DFT results

transition-state theory on ωB97M-V//r²SCAN+rVV10 gives the reaction Ru(tmm)(CO)3 → Ru(tmm)(CO)2* + CO (Ru(tmm)(CO)3 = tricarbonyl(trimethylenemethane)ruthenium) at a full inhibitor layer of octylphosphonic acid (bound by OctPO3H2 + OH* → PC8H18O3* + H2O; 0.7 per nm²) on methyl-functionalized amorphous SiO2 (model of SiOCH) with 2.8 Si-CH3/nm² and 1.4 OH/nm² (1.45 nm² slab cell, gas phase at 10 Pa) (remark: not checked against measurements; a spectator ligand has slipped on or left its metal; from a constrained structure, not a true saddle; one patch of a glass that a learned potential made; the constraint may raise the top; the slab may have a lower form; the true top may be higher; with estimated vibrations) a base-10 logarithm of the unimolecular rate constant from the adsorbed state in s⁻¹ at 250 °C of -7.6.
RPBE ΔSCF on r²SCAN+rVV10 geometries gives a C atom (bonded to 3 H and N; one of 9 alike) of intact adsorbed Ta(NMe2)5 on bare (111)-oriented rhodium surface (surface concentration Γ = 1.01 nm⁻²) (remark: not checked against measurements; at best metastable, as a reacted form is lower; the hole is probably overscreened in this small cell; a charge-transfer final state, so the main line may lie higher) a C 1s binding energy shift relative to C bonded to 3 H and N in gas-phase Ta(NMe2)5, with the work function of the adsorbate-free surface added of 0.06 eV.
LAK on r²SCAN geometries gives an In atom (bonded to 5 O; to 6 O without the defect; 2.64 Å from the defect) at interstitial H (charge -1; as a hydroxyl; nearest metals In at 2.6 Å, In at 2.6 Å, In at 2.7 Å, Ga at 2.8 Å and Ga at 2.9 Å) in amorphous In-Ga oxide (In:Ga = 3:1) (remark: such values missed their lab check, which had only other elements; a learned potential made the glass; it may ionize in a larger cell; metals trap two of the electrons, and in HSE06 such forms are almost never as stable as charge +1) a ¹¹⁵In NQCC (C_Q) of 120 MHz.
rev-vdW-DF2 gives an ordered monolayer of the thiol C4H10S (R-SH → RS* + H*, R = butyl, H* on a surface anion) on bare monoclinic ZrO2(-111) (2.25 molecules per nm², 1 per cell) (remark: not checked against measurements) a SAM formation energy per molecule vs the unfunctionalized surface and gas-phase precursor (negative if exothermic) of -1.72 eV and an areal reaction energy ΔE/A (uncoated surface and gas as reference, ΔE < 0 favorable) of -3.9 eV/nm².
r²SCAN+rVV10 on r²SCAN geometries gives potassium interstitial in hydrogenated SiCN glass, 21 at.% hydrogen (charge state 0, averaged over cells) (remark: not checked against measurements; the glass is a bond-switching model; charge or spin leaves the guest in some cells; the guest binds to a flaw of the glass in some cells; a lower path may be missing) a diffusion barrier for 10 Å of travel starting at the global-minimum site of 2.80 eV.
transition-state theory with Eckart tunneling on ωB97M-V//ωB97X-D3(BJ) gives the oxidative addition reaction IrH(CO)3 + H2 → IrH3(CO)3 in the gas phase (remark: this method missed its lab check on rates; may be far slower at low pressure) a common logarithm of the limiting high-pressure reaction probability per collision at 100 °C of -2.4, a common logarithm of the limiting high-pressure reaction probability per collision at 200 °C of -2.3, a common logarithm of the limiting high-pressure reaction probability per collision at 300 °C of -2.1 and a common logarithm of the limiting high-pressure reaction probability per collision at 400 °C of -2.0.
ωB97M-V//ωB97X-D3(BJ) predicts that gaseous SiHI2 (name: diiodosilyl radical) (remark: not checked against measurements) has an IE_v of 8.15 eV, an electron affinity (vertical) of 1.96 eV, an adiabatic electron affinity EA_ad of 2.88 eV and a vertical electron detachment energy of the anion of 3.38 eV.
PBE0-D3(BJ) gives gaseous CuCp(PF3) a Cu-C internuclear separation (center-ligand) of 2.163 angstrom, a Cu-P internuclear separation (center-ligand) of 2.044 angstrom, a q(Cu) of the central atom, IAO of 0.76 e and a Q_Bader of the central Cu of 0.41 e.
RPBE + harmonic transition-state theory on rescaled rev-vdW-DF2 geometries and vibrations predicts that indiffusion of atomic hydrogen at the aluminum/nickel-terminated NiAl(110) surface (1.4 H atoms per nm², from the lowest-energy adsorption site to the lowest-energy subsurface site at depth ≤ 2.15 Å, without tunneling) (remark: not checked against measurements) has a log10 of the rate coefficient in 1/s at 200 °C of -0.5, a log10 of the rate coefficient in 1/s at 300 °C of 1.9 and a log10 of the rate coefficient in 1/s at 400 °C of 3.5.
RPBE predicts that Sn on Ru's site in B2 RuAl (space group Pm-3m) (remark: not checked against measurements) has a V_rel of 9.2 Å3, a strain derivative of the formation energy under tensile biaxial strain in the (001) plane of -118 meV/% and a slope of defect formation energy vs. axial tensile strain, uniaxial stress in the [100] direction of -40 meV/%.
r²SCAN ΔSCF gives an O atom (of a hydroxyl; neighbours Zn at 2.02 Å (which has 4 O), In at 2.15 Å (6 O), In at 2.46 Å (6 O); H at 0.969 Å; 0.97 Å from the defect) at interstitial H (charge +1; as a hydroxyl; nearest metals Zn at 2.4 Å, In at 2.6 Å, In at 2.7 Å, In at 2.8 Å and In at 2.8 Å) in a-InGaZnO4 obtained at a quenching rate of 3 K ps⁻¹ (remark: a learned potential made the glass; without the cell's charged background, about 0.2 eV higher per unit of positive charge) a XPS chemical shift ΔE_b of the O 1s level relative to its mean in the defect-free film of 1.73 eV.
PBEsol predicts that a 2-atom Ti cluster on monolayer h-BN (lowest form found, unreacted with the surface) (remark: the same calculation in r2SCAN+rVV10 missed its lab check) has an E_b/n relative to isolated adatoms (positive = attractive) of 1.22 eV, a binding energy of one atom to the rest of the adsorbed cluster, relative to an isolated adatom (positive if bound) of 2.43 eV, an energy per metal atom referenced to the bulk phase of the metal of 3.48 eV and a cluster binding energy per atom with respect to atoms in vacuum (> 0 if bound) of 2.34 eV.
ωB97M(2)//PBE0-D3(BJ) gives the gas-phase reaction InMe2(iPr) → InHMe2 + propene (remark: not checked against measurements) an enthalpy of reaction at 298 K of 81.9 kJ mol⁻¹.
PBE0-D3(BJ)/SMD//B3LYP-D4 gives the aqueous Ge(SiH3)2F-SiH3 + HF2⁻ reaction (Ge–Si cleavage, SiGe cluster model) (3 extra explicit H2O, [etchant] = 1 M, direct route, no adduct) (remark: this method missed its lab check; ωB97M-V's barriers for Ge and SiGe are far above those from measured etch rates) an overall free-energy barrier ΔG‡ (25 °C, largest climb from the reactants or any earlier minimum) of 154.3 kJ mol⁻¹ and a log10 of the reaction rate per bond in 1/s from the Eyring equation at 25 °C with 1 M etchant of -14.2.
optB88-vdW//rev-vdW-DF2 gives the reaction Ni(iPr-amd)2(g) + Si2H6(g) → NiSi2(s) + 2 CH3CH(CH3)NCCH2(g) + 2 CH3CN(g) + C2H2(g) + 7 H2(g) (iPr-amd: N,N'-diisopropylacetamidinate) (remark: this method missed its lab check, putting depositions too far uphill) a reaction energy (electronic) of 7.27 eV, a thermodynamic driving force as ΔG of reaction at 200 °C, each gas at 1 bar of -0.98 eV, a thermodynamic driving force as ΔG of reaction at 300 °C, each gas at 1 bar of -2.41 eV and a thermodynamic driving force as ΔG of reaction at 400 °C, each gas at 1 bar of -3.84 eV.
PBEsol on r²SCAN geometries gives Mo on Ti's site in amorphous Ti38B25N37 (mean over sites) (remark: not checked against measurements; a learned potential made the glass; sites were chosen for an easy hop of the host's atom) a binding energy of the solute–V_Ti pair at neighbouring sites (positive = bound) of -0.18 eV.